DFT results

(110)-oriented CdSc2YN surface [#123] by r2SCAN meta-GGA -> surface energy per unit area 1.53 J/m²
(111)-oriented Ga16Y7Sb surface [#38] by r2SCAN meta-GGA -> surface energy per unit area 0.95 J/m²
(110)-oriented Ti3Sb surface [#67] by r2SCAN meta-GGA -> surface energy per unit area 1.34 J/m²
Pd3Pb3Bi4 [I422], (103) surface by r2SCAN+rVV10 -> surface energy per unit area 0.66 J/m²
Zr19Te20 [Pm], (102) surface by r2SCAN meta-GGA -> surface energy per unit area 1.01 J/m²
(310)-oriented ThSiS4 surface [#141] by r2SCAN meta-GGA -> surface energy per unit area 0.43 J/m²
(102)-oriented TiHf2O6 surface [#14] by r2SCAN meta-GGA -> surface energy per unit area 1.34 J/m²
(10-10)-oriented TaTi2O3 surface [#189] by r2SCAN meta-GGA -> surface energy per unit area 1.27 J/m²
(0001)-oriented Hf2GeTe2 surface [#165] by r2SCAN+rVV10 -> surface energy per unit area 0.16 J/m²
(10-10)-oriented ZnAu2 surface [#164] by r2SCAN meta-GGA -> surface energy per unit area 0.84 J/m²
(100)-oriented VAl3O6 surface [#7] by r2SCAN+U -> surface energy per unit area 1.64 J/m²
Ni3InN [Cmcm], (110) surface, no spin by r2SCAN meta-GGA -> surface energy per unit area 1.00 J/m²
Hg5In2S8 [I-4m2], (112) surface by r2SCAN+rVV10 -> surface energy per unit area 0.48 J/m²
(001)-oriented UZnO4 surface [#74] by r2SCAN meta-GGA -> surface energy per unit area 0.53 J/m²
(11-20)-oriented Al3Ca surface [#194] by r2SCAN meta-GGA -> surface energy per unit area 0.83 J/m²
Al3W8N16 [R-3m], (0001) surface by r2SCAN meta-GGA -> surface energy per unit area 1.02 J/m²